Calculated properties

TlCuMn<sub>2</sub>Cl<sub>6</sub> [C2/c, no. 15] was studied in r2SCAN+U+rVV10, where its net moment equals 0.0 μB per atom. Within r2SCAN, Nb<sub>14</sub>WRh [Cmmm, no. 65] is found to have an electrons per atom (filled shells, Nb 4d) of 4.2, a band centre from the Fermi level (filled shells, Nb 4d) of -1.78 eV, an electrons per atom (filled shells, W 5d) of 5.0, a band centre from the Fermi level (filled shells, W 5d) of -1.98 eV, an electrons per atom (filled shells, Rh 4d) of 8.1 and a band centre from the Fermi level (filled shells, Rh 4d) of -3.21 eV.